bare Co(0001), ordered monolayer of the phosphonic acid C8H19O3P (R-PO(OH)2 → RPO3* + H2, R = octyl), 3.81 molecules per nm², 1 per cell; r2SCAN+rVV10 on rev-vdW-DF2 geometries (remark: not checked against measurements; uncertain by about 0.2 μB); change in the ferromagnetic slab's spin moment on coating: 0.6 μB per molecule